Calculations on Te_{Se} (site 3 of 4) in orthorhombic NbMo3Se8 [Pmm2] (1 in 16) with PET-OMAD-S (machine-learned potential) (remark: doubtful: it includes the strain energy of another functional's geometry) yield an energy of substitution of 0.66 eV.

With PET-OMat-S (machine-learned potential), we obtain for Sb_{Te} (site 2 of 3) in trigonal Cd5HgS3Te3 [P3m1] (1 in 9) an energy of substitution of 1.44 eV.

With optB88-vdW, we obtain for Bi_{Se} in monoclinic ordered Hf0.5Ti0.5SeTe [P2/m] (1 in 8) an energy of substitution of 2.43 eV.

Calculations on O_{N} (next to 3 Al and 1 Ga) in trigonal ordered Ga1.5Al0.5NP [P3m1] (1 in 8) with PBE+D3(BJ) (remark: doubtful: it includes the strain energy of another functional's geometry) yield an energy of substitution of -1.62 eV.

With DFT-LDA, we obtain for Zn_{Au} in cubic CaAu2Cd [Fm-3m] (1 in 16) (remark: doubtful: it includes the strain energy of another functional's geometry) an energy of substitution of 0.90 eV.

Calculations on Cu_{Zn} (site 2 of 4) in trigonal CdZn2S3 [P3m1] (1 in 12) with DFT (PBE) yield an energy of substitution of 1.80 eV.

Calculations on Al_{Ge} in tetragonal ordered Ge0.5Si0.5O2 [P-421m] (1 in 4) with DFT-LDA yield an energy of substitution of -2.23 eV.

Calculations on Bi substituting for Sn (site 1 of 3) in SiSn [P3m1] (1 in 12) with DFT (PBE) yield an energy of substitution of 0.97 eV.

With DFT (PBE), we obtain for P_{C} (site 2 of 2) in monoclinic Zr5Al2C3 [C2/m] (1 in 9) (remark: doubtful: it includes the strain energy of another functional's geometry) an energy of substitution of -0.10 eV.

Calculations on In_{Al} (next to 9 Al and 5 Ru) in tetragonal Ru2Al3 [I4/mmm] (1 in 27) with optB88-vdW (remark: doubtful: it includes the strain energy of another functional's geometry) yield an energy of substitution of 2.15 eV.

With PBE+D3(BJ), we obtain for Se_{N} (site 2 of 4) in orthorhombic In5GaN6 [Pmm2] (1 in 12) (remark: doubtful: it includes the strain energy of another functional's geometry) an energy of substitution of 0.73 eV.

Calculations on As substituting for Si in SiC [R-3m] (1 in 14) with r²SCAN+D3(BJ) (remark: doubtful: it includes the strain energy of another functional's geometry) yield an energy of substitution of 1.92 eV.

Calculations on Nb_{Mo} in hexagonal K3Mo2O7I [P63/mmc] (1 in 4) with revPBE (remark: doubtful: it includes the strain energy of another functional's geometry) yield an energy of substitution of 0.03 eV.

Calculations on Si_{Ga} in rhombohedral GaFeO3 [R32] (1 in 8) with DFT (PBE) (remark: not the ground state; doubtful) yield an energy of substitution of -2.66 eV.

With DFT (PBE), we obtain for Al_{Zn} in chalcopyrite ZnGeAs2 [I-42d] (1 in 8) an energy of substitution of 0.14 eV.

With MACE-MPA-0 (machine-learned potential), we obtain for Zr substituting for W (site 3 of 4) in W7Mo [C2/m] (1 in 21) an energy of substitution of -0.02 eV.

With r2SCAN meta-GGA, we obtain for La_{Ti} in antiperovskite Ti3AlC (1 in 24) (remark: doubtful: it includes the strain energy of another functional's geometry) an energy of substitution of 3.52 eV.

Calculations on As_{Si} (site 3 of 3) in orthorhombic ordered Sn0.25Ge0.125Si0.625 [Cmm2] (1 in 20) with PET-OMat-S (machine-learned potential) yield an energy of substitution of 0.02 eV.

With MACE-MPA-0 (machine-learned potential), we obtain for Cd substituting for Zn in wurtzite ZnS [P63mc] (1 in 18) an energy of substitution of 0.45 eV.

With DFT (PBEsol), we obtain for Si_{Al} (site 2 of 2) in trigonal GaAl2N3 [P3m1] (1 in 8) an energy of substitution of 2.07 eV.

With SCAN, we obtain for Sb substituting for Se (site 2 of 3) in a sheet of W3Se5S (1 in 20) (remark: doubtful: it includes the strain energy of another functional's geometry) an energy of substitution of 2.26 eV.

Calculations on Bi_{Sb} (site 2 of 2) in hexagonal GeSb4Te7 (1 in 16) with DFT-LDA (remark: doubtful: it includes the strain energy of another functional's geometry) yield an energy of substitution of -0.20 eV.

Calculations on Ag_{Cd} in monoclinic CdZn3SO3 [Pm] (under +1.5% of biaxial strain in the (001) plane (on the ordered crystal's own axes), 1 in 4) with PET-OMat-S (machine-learned potential) yield an energy of substitution of 2.05 eV.

Calculations on C substituting for P in In3NPAs [P3m1] (1 in 4) with DFT-LDA yield an energy of substitution of 2.57 eV.